Computed values

At the PBEsol level, Ge,Ce-codoped polar orthorhombic Hf0.5Zr0.5O2 (Pca2₁) with 6.25% Ge and 6.25% Ce on the cation sites (zero stress, single Hf14Zr14Ge2Ce2O64 SQS, homogeneous polarization switching via the tetragonal phase) (remark: the same calculation in r2SCAN+rVV10 missed its lab check; probably an upper bound; real films switch at far lower fields) shows an intrinsic coercive field from max. dE/dP along the path, forward switching of 7.2 MV/cm and an Ec (intrinsic, max. path slope, backward) of 10.4 MV/cm. According to HSE06, the point defect Rh_Zr in ordered Hf0.5Zr0.5O2 (Cmmm) has a nearest-neighbour Rh–O distance, charge state -5 of 1.99 Å and an off-center distance of the Rh dopant, charge state -5 of 1.31 Å. According to r²SCAN, Ba-doped tetragonal (P42/nmc) HfO2 with Ba on 6.25% of cation sites and compensating vacancies on 3.12% of O sites (polar-phase (111) in-plane lattice, ε∥ = 0%, this phase in its lowest-energy epitaxial orientation, single quasirandom Hf30Ba2O62 supercell) (remark: not checked against measurements; the tetragonal cell is distorted, and is tetragonal only on average) has a calculated band gap (counting any defect levels) of 4.74 eV. At the RPBE on r2SCAN geometries level, an interstitial vanadium atom in orthorhombic iridium monosilicide (Pnma) (remark: not checked against measurements) shows a dissolution energy of V, referenced to bulk V of 1.47 eV. According to r²SCAN, the point defect Fe_i in cubic magnesia (Fm-3m) (most stable configuration on the diffusion path) (remark: a rival form or path lies close; not checked against measurements) has a relaxation volume ΔV_rel of the +2 charge state, Fermi energy at the valence band edge of 25.4 Å^3 and a defect relaxation volume in charge state +2 at EF = E_CBM of 45.0 Å^3. According to r2SCAN+rVV10, a 6-atom W cluster on bare RuAl(110) (unreacted with the surface) (remark: this method missed its lab check; the program warned about an electronic state; the slab's magnetism may be an artefact) has an energy of the non-flat (heaped or upright) geometry referenced to the flat-lying geometry of 0.16 eV. According to optB88-vdW//rev-vdW-DF2, SiHI2 on tetragonal WSi2(112), Si-terminated, precovered with CH (6.4 nm⁻²) (periodic surface cell of 1.24 square nanometres) (remark: the same calculation in rev-vdW-DF2 missed its lab check on clean surfaces; the surface itself rearranges; the layer rearranges into a higher form than its reference, and a lower one may exist) has an E_f [HI(g)/SiH4(g)/H2(g) reference] of -2.61 eV. At the LAK on r2SCAN geometries level, an O atom (bonded to 1 In, 1 Ga and 1 Zn; 3.62 Å from the defect) at interstitial H (charge +1; as a hydroxyl; nearest metals Ga at 2.2 Å, Zn at 2.3 Å, Zn at 2.3 Å, Zn at 2.7 Å and Zn at 2.8 Å) in a-InGaZnO (In:Ga:Zn = 1:3:6) (remark: such values missed their lab check; a learned potential made the glass; includes a lasting rearrangement of the glass; the sign means little, as η is near 1) shows an oxygen-17 quadrupolar coupling C_Q of 3.98 MHz. At the PBEsol level, the band of the N-H stretch of weakly hydrogen-bonded NH bonded to three Ga (one mode per cell) at the reacting site before the step N-H* + HfCl4 → N-HfCl3* + HCl on (10-10) surface of GaN with one NH2 group bonded to each outermost gallium and one hydrogen atom to each outermost nitrogen (slab model with a cell area of 1.0 nm²) (remark: not checked against measurements; rough, from few k-points) shows a total in-plane IR intensity per cell (both components added) of 240 km/mol. At the r2SCAN on r2SCAN+rVV10 geometries level, a free-standing (100) film of 6 cation layers cut from antipolar orthorhombic (Pbca) ZrO2 (indexed on a 10.1 × 5.3 × 5.1 Å cell, with 1 HF taken up on each face per 27 Å² cell) (remark: not checked against measurements; the bare film is only metastable) shows a total-energy change on adsorption per HF added to the pristine slab (negative if stabilizing) of -2.307 eV. At the DD-PBE0 level, chlorine incorporated in place of oxygen in a low-density amorphous InGaZnO4 network (mass density 5.53 g/cm³) (O site originally coordinated by Ga (1.87 Å) and three In (2.11, 2.24 and 2.42 Å)) (remark: a learned potential made the glass; not checked against measurements; one site in one model; includes a lasting rearrangement of the glass) shows a Fermi level, counted upwards from the conduction band minimum, at which the ion takes two electrons and parts into a neutral O vacancy and a distant ion (charge +1) of -0.21 eV. At the r2SCAN ΔSCF on r2SCAN+rVV10 geometries level, an N atom (bonded to H, C and Si, and to Si of the surface; donating an H bond to N; N-C 1.51 Å, N-Si 2.17 Å, N-surface Si 1.74 Å) of intact adsorbed SiH2(NHtBu)2 on pristine β-Si3N4(0001) (adsorbate coverage of 0.67 per nm²) (remark: not checked against measurements; the surface is metastable, as it has a lower form; partly dissociated, with a bond stretched by over 18%; at best metastable, as a reacted form is lower) shows a core-level N 1s binding-energy shift (relative to N bonded to H, C and Si in gaseous SiH2(NHtBu)2) of 0.28 eV, an initial-state part of the N 1s shift (relative to N bonded to H, C and Si in gaseous SiH2(NHtBu)2) of 1.78 eV and a final-state (screening) part of the N 1s shift (relative to N bonded to H, C and Si in gaseous SiH2(NHtBu)2) of -1.50 eV. According to optB88-vdW//rev-vdW-DF2, Rh(CH2CHCH2)3 on NH-precovered Rh(211) (7.9 NH/nm²) (periodic surface cell of 1.78 square nanometres) (remark: the same calculation in rev-vdW-DF2 missed its lab check on clean surfaces; an adsorbed state may be short-lived) has an adsorption energy, with more negative values meaning stronger binding of -1.86 eV. At the PBEsol on HSE06 geometries level, a Ge_Al-Si_Al pair in wurtzite aluminum nitride (P6_3mc) (charge -1, spin 1/2, about Cs symmetry, nucleus: Al with 4 N at 1.87 to 1.90 Å, 5.12 Å from the atom with the most spin, mean of 2 alike) (remark: this charge is never the stable one; the isotropic part lacks core polarization) shows a ²⁷Al Fermi contact coupling A_iso of 20.3 MHz and a ²⁷Al anisotropic hyperfine constant b (A∥ = a + 2b) of 1.06 MHz. At the LAK on r2SCAN geometries level, an O atom (bonded to 1 In, 1 Ga and 2 Zn; 3.84 Å from the defect) at an O vacancy (charge +2; the missing O was bonded to 1 In and 2 Zn; nearest metals Zn at 2.0 Å, In at 2.0 Å, Zn at 2.1 Å, Ga at 3.5 Å and In at 3.7 Å) in a-InGaZnO (In:Ga:Zn = 1:2:1) (remark: such values missed their lab check; a learned potential made the glass; includes a lasting rearrangement of the glass) shows an oxygen-17 quadrupolar coupling C_Q of -1.06 MHz. According to RPBE on rescaled rev-vdW-DF2 geometries, one Ni_N substitutional defect at 4.3 Å depth under the TiN(100) surface (remark: the same calculation in rev-vdW-DF2 missed its lab check on pure metals) has a substitution energy (Ni taken from ferromagnetic solid Ni, N returned to gaseous NH3 minus 3/2 H2) of 3.90 eV. According to rev-vdW-DF2, the S adatom on Ti(0001) (most favorable site, 1.9 S atoms nm⁻²) (remark: this method missed its lab check on pure metals; magnetic, but relaxed without spin) has a binding energy of S on the surface with respect to gaseous H2S − H2 (negative when exothermic) of -3.46 eV. At the r²SCAN level, an ordered alloy with Si substituting for 1 of 16 Cu atoms in copper (Fm-3m) (Cu15Si (neutral, Im-3m), loaded in tension along [110] with the transverse and shear stresses relaxed) shows a lateral strain ε_lat parallel to [001] at 1% axial extension of -0.9 %, a lateral strain ε_lat parallel to [001] at 2.5% axial extension of -2.2 %, a lateral strain ε_lat parallel to [001] at 5% axial extension of -4.6 %, a lateral strain ε_lat parallel to [001] at 6.2% axial extension of -5.9 %, a lateral strain ε_lat parallel to [001] at 6.9% axial extension of -6.6 % and a lateral strain ε_lat parallel to [001] at 7.5% axial extension of -7.3 %. At the LDA level, Pca2₁ ZrO2 with 6.25% Tm on cation sites, compensated by vacancies on 1.56% of O sites (at zero stress, single quasirandom Zr30Tm2O63 supercell without domain walls, tensor axes: 1 long axis, 3 along P (P = 0 in fluorite)) (remark: not checked against measurements) shows an elastic stiffness constant C44 of 80 GPa, an elastic stiffness constant C55 of 81 GPa and an elastic stiffness constant C66 of 115 GPa. According to r²SCAN, S in the Σ7 (0001) twist grain boundary of HCP Ru (Ru substitutional site, 1.1 Å off the boundary plane, 1 solute/1.33 nm²) (remark: this method missed its lab check) has a segregation energy from substitutional solution in bulk ruthenium (negative when the solute is bound) of -0.35 eV. According to LAK on r2SCAN geometries, an O atom (bonded to 1 In and 2 Ga; to 1 In, 2 Ga and 1 Zn without the defect; 2.57 Å from the defect) at an O vacancy (charge 0; the missing O was bonded to 2 Ga and 2 Zn; nearest metals Zn at 1.5 Å, Ga at 1.5 Å, Zn at 2.3 Å, Ga at 2.3 Å and Ga at 3.5 Å) in amorphous In-Ga-Zn oxide (In:Ga:Zn = 1:3:2) (remark: such values missed their lab check; a learned potential made the glass; the sign means little, as η is near 1) has an oxygen-17 quadrupolar coupling C_Q of -4.20 MHz. At the r²SCAN level, an O atom (bonded to 1 Ga and 3 Zn; to 1 Ga and 2 Zn without the defect; 3.10 Å from the defect) at interstitial H (charge -1; as H on metal; nearest metals Zn at 1.6 Å, Zn at 1.7 Å, Ga at 2.8 Å, Ga at 3.3 Å and Zn at 3.4 Å) in a-GaZnO (Ga:Zn = 1:1) (remark: not checked against measurements; a learned potential made the glass; usually not the lowest form at this charge; includes a lasting rearrangement of the glass; without the cell's charged background, about 0.2 eV higher per unit of positive charge; with the core hole its sign may differ) shows an initial-state O 1s core-level shift (CLS) from the mean O binding energy in the defect-free film of -0.24 eV and a defect-induced initial-state shift in the O 1s binding energy of the same atom of 0.32 eV. According to LAK on r2SCAN geometries, the O atom (of those within 4 Å) whose 1s level changes most at an O vacancy (charge +2) in amorphous In-Ga-Zn oxide (In:Ga:Zn = 2:3:1) (remark: such values missed their lab check; a learned potential made the glass; some sites include a lasting rearrangement of the glass) has a 36-site mean of the magnitude of C_Q = eQV_zz/h for O-17 of 3.89 MHz, a smallest absolute ¹⁷O quadrupole coupling constant C_Q among 36 sites of 1.36 MHz, an unsigned ¹⁷O QCC (C_Q), max. over 36 sites of 6.31 MHz, a 1σ width of the distribution of oxygen-17 quadrupolar coupling (C_Q) magnitudes over 36 sites of 1.31 MHz, a ¹⁷O NMR quadrupolar coupling magnitude abs(C_Q), averaged over the 8 sites with 2 O–In and 1 O–Ga bonds each of 5.03 MHz and a size of the quadrupole coupling C_Q of ¹⁷O, mean over the 5 sites where it's bonded to 2 In, 1 Ga and 1 Zn of 2.65 MHz. At the r2SCAN with half a core hole level, an O atom (neighbours Ga at 1.89 Å (which has 5 O), In at 2.14 Å (6 O), In at 2.21 Å (6 O), In at 2.37 Å (5 O)) in a-InGaZnO (In:Ga:Zn = 3:1:2) (pristine, quenched model 7, 1 eV broadening, energies calibrated against the measured ZnO peak) (remark: not checked against measurements; a learned potential made the glass) shows an O K-edge XANES peak height (absolute cross section, peak 1 of 2) of 1.04 Mb and an O K-edge absorption cross section at the 2nd of 2 peaks of 1.02 Mb. According to RPBE on r2SCAN geometries, Hf in solid solution in cubic niobium metal (Im-3m) (remark: the same calculation in r2SCAN missed its lab check on differences between solutes) has an equilibrium activation energy for diffusion by the vacancy mechanism, relative to its most stable site of 2.88 eV. At the r2SCAN on HSE06 geometries level, an In_Si-Se_Si pair in diamond cubic silicon (Fd-3m) (charge 0, spin 1/2, about C3v symmetry, nucleus: Si with 4 Si at 2.35 to 2.36 Å, 3.86 Å from the atom with the most spin, mean of 3 alike) (remark: probably depends on the cell's size; the isotropic part lacks core polarization) shows an isotropic part of the ²⁹Si hyperfine tensor of -13.9 MHz and a ²⁹Si anisotropic hyperfine parameter b (with A∥ = a + 2b) of -0.79 MHz. At the CCSD(T) with measured sublimation enthalpies level, the reaction Pt(MeCp)(CH3)3(g) + 26 O3(g) → Pt(s) + 9 CO2(g) + 26 O2(g) + 8 H2O(g) shows an enthalpy of reaction at 298 K of -99.08 eV. According to r2SCAN on HSE06 geometries, S on C's site next to Ti on Si's site in 4H-SiC (P63mc) (4H polytype, charge 0, spin 1, on the quasi-cubic site of C and the quasi-cubic site of Si, about C3v symmetry) has a total carbon spin population of 0.32 electrons, a total sulfur spin population of 0.12 electrons, a total silicon spin population of 0.42 electrons and a total titanium spin population of 1.15 electrons. According to ωB97X-D3(BJ), gaseous InCl2(hmds)⁺ (doublet, cation of: (bis(trimethylsilyl)amido)dichloroindium) has a net atomic charge of indium in the Hirshfeld scheme of 0.68 e, a Hirshfeld charge per Cl atom of -0.17 e, a ligand charge (Hirshfeld), bis(trimethylsilyl)amide of 0.65 e, a spin population (Hirshfeld) of the indium atom of 0.02, a Hirshfeld spin density on each chlorine atom of 0.00 and a Hirshfeld spin population on the bis(trimethylsilyl)amido ligand of 0.97. At the r²SCAN level, H_O (one H in an O vacancy) in amorphous In2O3, modelled in 150-atom cells (In–H–In bridge in charge state +1, bonds of 1.88 and 2.15 Å, min. H···O separation 2.62 Å) (remark: a learned potential made the glass; this method's wavenumbers just missed their lab check) shows a highest harmonic wavenumber of H of 1237 cm⁻¹ and a Bader charge of H of -0.44 e. At the RPBE//rev-vdW-DF2 level, the dissociation of adsorbed SiFI into adsorbed SiF and I on the Si/Ti-terminated Ti5Si3(0001) surface (remark: not checked against measurements; the program warned about an electronic state) shows a reaction energy for separately adsorbed reactants and products of -0.87 eV. According to r2SCAN ΔSCF on r2SCAN+rVV10 geometries, a C atom (bonded to 3 H and Al, and to W of the surface; one of 3 alike) of intact adsorbed AlMe3 on bare W(110) slab (adsorbate coverage of 0.88 per nm²) (remark: not checked against measurements; at best metastable, as a reacted form is lower) has a ΔBE(C 1s) vs. C bonded to 3 H and Al in AlMe3(g) (adsorbate-free surface work function added) of -1.18 eV, an initial-state part of the C 1s shift (relative to C bonded to 3 H and Al in gaseous AlMe3, after adding the adsorbate-free surface's work function) of 1.69 eV and a final-state (screening) part of the C 1s shift (relative to C bonded to 3 H and Al in gaseous AlMe3, after adding the adsorbate-free surface's work function) of -2.87 eV.